At the ωB97X-D3(BJ) level, the product complex of the gas-phase protolysis Mo(CH2CHCH2)4 + HI → Mo(CH2CHCH2)3I + CH3CHCH2 (singlet) shows a ΔS with respect to the free reactants at 298 K and 1 bar of -78.0 J/(mol K) and an overall charge on the first reactant's atoms by Hirshfeld (stockholder) partitioning of 0.21 e.

According to PBEsol, the band of the C-C stretch of CH bonded to two C and Ru (mixed with the bend of CH bonded to two C and Ru; the higher in wavenumber of 2 such; 2 modes per cell) at the reacting site before the step O-Ru(C5H5)* + H2O + H2O → O-Ru(OH)* + CpH + H2O (earlier: RuCp2 binds at O-H and loses Cp as CpH) on α-cristobalite SiO2(101) surface with 4.9 single silanol groups per nm² (1.6 nm² cell) has a mean internuclear distance r of the bonds taking part in the stretch of 1.440 Å.

According to PBE0-D3(BJ)//ωB97X-D3(BJ), the gas-phase protolysis YCl3 + (CH3)2NNH2 → Y(CH3N(CH3)NH)Cl2 + HCl (remark: the same calculation in ωB97M-V missed its lab check on transition metals' reaction enthalpies) has an enthalpy of reaction at 298 K of 40.6 kJ/mol.

At the r2SCAN with a full core hole level, an O atom (neighbours Ga at 1.84 Å (which has 4 O), Ga at 1.85 Å (4 O), Ga at 2.11 Å (6 O); 3.77 Å from the defect) at an O vacancy (charge +2; the missing O was bonded to 3 Ga; nearest metals Ga at 1.6 Å, Ga at 2.5 Å, Ga at 2.7 Å, Ga at 3.2 Å and Ga at 3.3 Å) in amorphous Ga2O3 (1 eV broadening, energy scale calibrated to ZnO's measured peak) (remark: not checked against measurements; a learned potential made the glass) shows a σ_peak (O K-edge absorption, 1st of 4 peaks) of 0.88 Mb, an absolute height of the 2nd of 4 peaks in the oxygen K-edge absorption spectrum of 1.16 Mb, an oxygen K-edge X-ray absorption cross section at peak 3 of 4 of 0.80 Mb and an O K-edge XAS peak cross-section (peak 4 of 4) of 0.42 Mb.

At the HSE06 level, Nb replacing Si in zinc-blende SiGe (an ordered alloy, charge -1, spin 1, about Td symmetry, nucleus: Si with 4 Ge at 2.39 to 2.40 Å, 7.87 Å from the atom with the most spin, mean of 12 alike) (remark: the isotropic part lacks core polarization) shows a ²⁹Si isotropic hyperfine coupling constant of -0.59 MHz and an anisotropic ²⁹Si hyperfine constant b (A∥ = a + 2b) of 0.06 MHz.

At the r2SCAN+rVV10 level, the etch step F2(g) → F (on a further Si) + F (on the site's own Sn and its neighbour Si), with the surface's Sn-Si parted (the first reaction of F2 near the Sn-Si back bond of (*Si)2(*SiF)SnF; Sn in place of the reacting Si atom) on Si(100)-2×1 with the dangling bond of every dimer atom saturated by one F (1.18 nm² cell) shows a ZPE correction to E_ads (before reaction) of 0.03 eV and a change in zero-point energy from the separated reactants to the product of 0.06 eV.

At the RPBE//r2SCAN+rVV10 level, the reaction O(surface) + F2(g) → 2 F(surface) + 1/2 O2(g) on fluorinated anatase TiO2(001), with 4.7 terminal F per nm², after replacing 1.6 O per nm² by 2 F each (1.28 nm² cell) (remark: not checked against measurements; a rebuilt layer, which a real surface needn't reach) shows a ΔEr averaged over coverage from 0 to this value of -3.81 eV.

According to r2SCAN+rVV10, the reaction Si-H + NH3 → Si-NH2 + H2 of one molecule with one Si-H bond in amorphous hydrogenated silicon-rich nitride (SiN:H) with 13 atomic percent hydrogen (simulation cell Si52N56H16) (at one 1.49 Å bond picked for a low product, with the attacked Si bonded to 1 H, 2 N and 1 Si, and the leaving H to 1 Si, with the molecule beside it, before it reacts) (remark: the glass is a bond-switching model) has a Bader atomic charge Q of the attacked silicon centre of 2.31 e, a Bader charge of the leaving hydrogen of -0.66 e, a net Bader charge on the reacting molecule's N of -1.24 e and a Bader effective charge of the H atom that undergoes transfer of 0.42 e.

According to PBEsol on HSE06 geometries, Ga on the P site in gallium monophosphide (GaP) (charge 0, spin 1, about C3v symmetry, nucleus: P with 4 Ga at 2.33 to 2.36 Å, 4.0 Å from the atom with the most spin, mean of 3 alike) (remark: the ground state is unsure) has a spin-up minus spin-down electron count in the atom's Voronoi cell of 0.024 electrons.

According to r2SCAN+rVV10//rev-vdW-DF2, solid Gd(thd)3(bipy) (molecular crystal, space group P-1, 2 formula units per primitive cell, hypothetical packing copied from the Dy analogue) (remark: the same calculation in rev-vdW-DF2 missed its lab check on differences between like compounds) has an electronic sublimation energy (no vibrational corrections) of 217.3 kJ/mol and a latent heat of sublimation at 298 K of 213.0 kJ/mol.

At the RPBE//rev-vdW-DF2 level, the elementary step Pt(CH3)(cod)(ads) → Pt(CH3)(ads) + cod(ads) on Pt(111) (cod: 1,5-cyclooctadiene) shows a forward barrier Ea,fwd, referenced to the adsorbed reactant of 0.92 eV.

According to r2SCAN, amorphous In-Zn oxide (In:Zn = 2:1) (defect-free) (remark: such values missed their lab check; a learned potential made the glass) has a maximum mean magnitude of the ⁶⁷Zn nuclear quadrupole coupling constant C_Q over 8 quenched samples of 23.0 MHz and a 1σ scatter of the mean quadrupole coupling constant magnitude C_Q of ⁶⁷Zn over 8 quenched samples of 1.3 MHz.

At the LDA level, Y–Ce co-doped polar o-phase HfO2 (Pca2_1) with Y on 6.25% and Ce on 3.12% of cation sites, compensated by vacancies on 1.56% of O sites (stress-free, one quasi-random Hf29Y2CeO63 cell) (remark: not checked against measurements) shows a bulk modulus (Voigt–Reuss–Hill average) of 229 GPa and a modulus of rigidity (Hill average) of 107 GPa.

According to RPBE//rev-vdW-DF2, ScI3* → ScI2* + I* on Sc-precovered Al/Sc-terminated Al3Sc(111) (10.3 Sc/nm²) (1.16 nm² cell) (remark: an adsorbed state may be short-lived; it may split as it lands; the saddle has no imaginary mode on a rigid slab; may include the slab's own magnetism) has a forward barrier Ea,fwd, referenced to the adsorbed reactant of 0.48 eV.

At the optB88-vdW//rev-vdW-DF2 level, HCOOH* → HCOO* + H* on Mo(110) precovered with 2.7 CH2CHCH2/nm² (1.12 nm² cell) (remark: the same calculation in rev-vdW-DF2 missed its lab check on clean surfaces' barriers; further bonds break past the saddle) shows a forward barrier Ea,fwd, referenced to the adsorbed reactant of 0.45 eV, a reverse activation energy relative to the separately adsorbed products of 1.69 eV and a transition-state destabilisation relative to the clean surface, both energies referenced to the gas (positive = less stable) of -0.09 eV.

According to HSE06 on r2SCAN geometries, an O atom (bonded to 3 Ga at 1.83 to 1.89 Å) (the lower in coupling of 2 such) in a-Ga-Zn-O (cation ratio Ga:Zn = 5:1) (defect-free, quenched sample 8) (remark: such values missed their lab check; a learned potential made the glass) has a ¹⁷O C_Q of 6.33 MHz.

At the r2SCAN+rVV10 level, isolated Ir(ads) on biaxially strained Ti(0001) (ε = −3%, compressive) (remark: not checked against measurements; probably depends on the cell's size; the clean slab's structure differs between functionals) shows a minimum activation energy for surface diffusion by hopping of 0.289 eV.

According to r2SCAN ΔSCF on r2SCAN+rVV10 geometries, a C atom (bonded to 2 H, O and C) of intact adsorbed EtOH on bare zinc-blende ZnS(110) (coverage 0.82 per nm²) (remark: its lab check passed, but had no case like this) has a C 1s BE (vs. E_vac of the adsorbate-free surface, one-point calibration to experiment) of 292.03 eV.

According to optB88-vdW//rev-vdW-DF2, the reaction Si2H6* → SiH3SiH2* + H* on Si-terminated IrSi(011) (axes b < a < c) precovered with 4.4 PF3 per nm² (1.57 nm² cell) (remark: the same calculation in rev-vdW-DF2 missed its lab check on clean surfaces' barriers; the saddle has no imaginary mode on a rigid slab; any barrier to entering the layer is left out) has a TS energy vs. gas-phase reactant of -0.22 eV.

At the PBEsol on r2SCAN+rVV10 geometries level, a free-standing (001) slab of monoclinic (P21/c) Hf0.5Zr0.5O2 with 6 cation layers (Hf and Zr in alternate planes, 2×1 cell, bare, doped with 2 In for Hf and 1 O vacancy per 53 Å² cell, dopants in the outermost cation layer at the face with the lower vacuum level before doping) (remark: not checked against measurements) shows an E_sol per In (bixbyite In2O3 → monoclinic HfO2) of -0.025 eV per In and a dopant-induced change in the vacuum energy difference across the slab (surface with higher E_vac before doping minus the opposite surface) of 0.05 eV.

According to r2SCAN+rVV10//rev-vdW-DF2, splitting of chemisorbed COOH into adsorbed CO2 and a hydrogen adatom on Al-terminated Ni2Al3(10-11) (remark: not checked against measurements) has a ΔE of reaction with adsorbates at infinite separation of -0.86 eV.

At the r2SCAN molecular dynamics level, the recoil ejection of GeCl2 from the surface of initially clean asymmetric-dimer Ge(100)-p(2×2) with Cl added to a coverage of 12.5 × 10¹⁴ atoms/cm² (kick along the outward normal to the group GeCl2 as a whole, which has 2 Ge-Ge bonds to the surface and whose Ge lies 1.46 Å below the highest atom, 1.28 nm² cell at 0 K, one trajectory after a recoil of 3.313 eV) shows a height gain of the GeCl2 after 386.46 fs of 3.51 Å, a height gain of the GeCl2 after 493.64 fs of 4.01 Å and a height gain of the GeCl2 after 605.27 fs of 4.50 Å.

According to harmonic transition-state theory on r2SCAN+rVV10//rev-vdW-DF2, the reaction Ni(CH2CHCH2)2* → Ni(CH2CHCH2)* + CH2CHCH2* on Ni-terminated δ-Ni2Si(100) (axes b < a < c) precovered with 13.4 Si per nm² (1.05 nm² cell) (remark: the same calculation in rev-vdW-DF2 missed its lab check on clean surfaces' barriers; the surface itself rearranges; may be too fast, as any rise to the separated fragments isn't counted) has a 200 °C forward rate constant, log10(k/s⁻¹) of 7.6, a 300 °C forward rate constant, log10(k/s⁻¹) of 8.5, a 400 °C forward rate constant, log10(k/s⁻¹) of 9.2 and a log10 of the probability of reaction per surface impingement from the gas at 300 °C of 0.0.

According to HSE06 on r2SCAN geometries, an O atom (bonded to 4 In at 2.17 to 2.29 Å) in a-In-Zn-O (cation ratio In:Zn = 5:1) (defect-free, quenched sample 4) (remark: such values missed their lab check; a learned potential made the glass) has a ¹⁷O C_Q of 2.76 MHz.

At the ωB97M-V/C-PCM//B3LYP-D4 level, Si–O bond cleavage in the low-k organosilicate cluster model Si(CH3)(OH)2–OSi(OH)3 by HF2⁻ with NH4⁺ in aqueous solution (3 further explicit waters, etchant at 1 mol/L, its parts already together, associative path) (remark: this method missed its lab check; in ωB97M-V/SMD it lies below a neighboring minimum, so is no barrier from that side) shows a ΔG(TS4) vs. separated reactants (Si–O cleavage, 25 °C) of 47.3 kJ/mol.

According to r2SCAN, Ni on Ga's site at the Ga core of the 90° Shockley partial in GaAs [F-43m] (Burgers vector 1/6⟨112⟩, line along ⟨110⟩, glide plane (111), core structure: glide set, with the double-period reconstruction, one defect per 16.0 Å of line) (remark: this method missed its lab check in Si) has a defect–dislocation binding energy at midgap EF, q = 0 at the core and q = -1 in the bulk, positive for attraction of 0.58 eV and a binding energy to the dislocation in charge state 0 (positive = attractive) of 0.76 eV.

At the TASK on r2SCAN+rVV10 geometries level, a ferroelectric o-phase (Pca21) Hf0.5Zr0.5O2 (001) layer between two grounded Ti-terminated TiN (111) contacts (8 cation planes thick, ordered alloy, rock-salt TiN strained to fit the film, abrupt single-domain model, polarization counted from cubic fluorite, with Ta in place of all the outermost cations and 1/2 O added for each outermost cation at its top interface) (remark: not checked against measurements; such voltages were far off in lab checks, mostly with the wrong sign) shows an internal bias voltage at zero displacement field (top minus bottom electron barrier height) of 0.74 V.

At the optB88-vdW//rev-vdW-DF2 level, the reaction Rh(EtCp)(chd)* → Rh(cyclo[C(CHCH3)CHCHCHCH])(chd)* + H* on Rh(211) precovered with 7.9 O per nm² (1.78 nm² cell, chd: 1,3-cyclohexadiene) (remark: the same calculation in rev-vdW-DF2 missed its lab check on clean surfaces' barriers; the layer rearranges into a higher form than its reference, and a lower one may exist; it binds differently on the clean surface) shows a transition-state destabilisation relative to the clean surface, both energies referenced to the gas (positive = less stable) of 2.14 eV.

According to PBEsol, the band of the antisymmetric Hf-O stretch of OH bonded to two Hf (3 modes per cell) at the reacting site before the step O-H* + (O)2HfCl2* → (O)3HfCl* + HCl (earlier: HfCl4 binds at O-H and loses Cl as HCl, then the grafted group loses Cl as HCl to another O-H; one surface proton had also moved) on hydroxylated (001) face of monoclinic-phase HfO2 with bridge-bonded OH at an areal density of 7.6 nm⁻² (1.1 nm² cell) (remark: not checked against measurements; less sure, as it couples to atoms that were held) has an infrared band strength per cell for out-of-plane polarisation of 21 km/mol.

At the HISS level, an O vacancy near the interface of amorphous HfO2 on amorphous In2O3 (0.6 Å into the amorphous In2O3 from interface 1) (remark: one site in one model; one charge is only metastable; includes a wider rearrangement of the stack; a lower structure may be missing; the same calculation in HSE06 missed its lab check) shows a +2/+1 trap level above the valence band edge of amorphous In2O3 of 4.64 eV.

At the HSE06 on r2SCAN geometries level, an In atom (bonded to 6 O; 3.73 Å from the defect) at an O vacancy (charge 0; the missing O was bonded to 2 In and 2 Ga; nearest metals Ga at 1.7 Å, In at 1.9 Å, Ga at 2.6 Å, In at 2.7 Å and Ga at 3.6 Å) in amorphous 2:3:1 indium-gallium-zinc oxide (remark: such values missed their lab check, which had only other elements; a learned potential made the glass) shows a ¹¹⁵In NQCC (C_Q) of -279 MHz.

At the HSE06 level, interstitial hydrogen near the SiO2/Si(001) heterointerface (0.5 Å into the Si from interface 1, bonded to 2 Si at charge +1, bonded to 1 Si at charge -1) (remark: one site in one model; its depth differs with its charge; this method missed its lab check) shows an effective electron correlation energy, U_eff, of the defect in charge state 0 of 0.05 eV.